When a neutral copper antisite on the nickel site (CuNi) in Cu2NiSi (#119) (32-atom supercell) is calculated with DFT (LDA), the electronic density of states near the Fermi level (within about 0.4 eV) is 0.398 states/eV per atom.
When Pt2TaSi3 (#26) is calculated with DFT-r2SCAN, the a is 3.559 Å, the lattice parameter b is 9.333 Å, the unit cell dimension c is 5.508 Å, the density ρ is 11.89 g/cm3, the mean nearest-neighbour distance is 2.455 Å and the minimum distance between any two atoms is 2.416 Å.
We ran DFT-PBEsol on Zr4Al4TeSe3 (#107) and found that its electronic density of states near the Fermi level (within about 0.4 eV) is 0.682 states/eV per atom and its formation energy referenced to the P4/nmm phases of AlZrTe and AlZrSe is 13.75 meV per atom.
When a neutral As vacancy (site 2 of 3) in La2RuPt3As4 (P-4m2) (30-atom cell) is calculated with DFT-r2SCAN, the average outward displacement of the defect's nearest neighbors is 0.052 Å and the maximum host-atom displacement Δr_max is 0.157 Å.
We ran LAK on IrCa2B (#160) and found that its electronic density of states near the Fermi level (within about 0.4 eV) is 0.538 states/eV per atom.
We ran rVV10 on a neutral arsenic monovacancy (VAs) (6-fold site) in Te3As4 (#166) (49-atom supercell) (remark: doubtful) and found that its electronic density of states near the Fermi level (within about 0.4 eV) is 0.327 states/eV per atom.
When the (001) surface of NaSO4 (P-1) (11.5 Å film) is calculated with r²SCAN+D3(BJ), the specific surface energy is 0.37 J/m2.
When ZnLaSi (#63) is calculated with DFT-PBEsol, the Debye temperature (elastic) is 380.0 K.
We ran r²SCANh on a nickel-for-aluminum substitution (NiAl) in zinc blende AlP (1-in-27 replacement) and found that its total magnetic moment per cell is 3 μ_B and its maximum site-projected spin moment is 1.343 μ_B.
When Co3Fe2(10-11) (#166) (film thickness 8.5 Å) is calculated with DFT-PBEsol (remark: not the ground state), the electron work function is 4.62 eV.
When an indium-for-gallium substitution (InGa) (9-fold site) in Ga6NiCa (#123) (1-in-24 replacement) is calculated with DFT (LDA) (remark: doubtful: it includes the strain energy of another functional's geometry), the energy of substitution is 0.43 eV.
We ran DFT (LDA) on the (110) surface of Nb2CN (Cmc21) (4.1 Å film) (remark: doubtful: it includes the strain energy of another functional's geometry) and found that its specific surface energy is 2.87 J/m2.